First-principles data

Crystal	Functional	Remark	Result
TiS2 (0001)/MoSe2 (0001) junction, fit 2	r²SCAN+rVV10	-	work of separation 0.330 J/m²; shortest distance across 3.41 Å; interface dipole 0.732 eV
SrHg (100)/CaH2 (011) junction	r²SCAN+rVV10	-	shortest distance across 2.01 Å; interface dipole 0.876 eV
MnIr (101)/VRh3 (111) junction	r²SCAN+rVV10	-	work of separation 5.32 J/m²; shortest distance across 2.62 Å; contact potential -0.132 eV
WS2 on GaTe	r²SCAN+rVV10 with HSE06 band edges	this method failed a lab check: barrier for holes	hole barrier from the lower sheet into the upper 0.209 eV